trigonal GaAlPSb(11-20) surface (P3m1), 12.3 Å thick layer; PBEsol; mean distance to the nearest neighbour 2.426 Å; distance between the film's outermost nuclei 11.40 Å; shortest distance between two atoms 2.316 Å
cubic Zn4S3O (P-43m), neutral H interstitial defect, 32-atom supercell; PBE (remark: doubtful); net spin moment of the cell 0.358 μB; largest spin moment on one atom 0.008 μB
In6Al (C2/m), (100) surface, 11.7 Å film; PW91; work function 3.90 eV
Pb4Te3Se (Pm-3m); LDA; calculated band gap 0.00 eV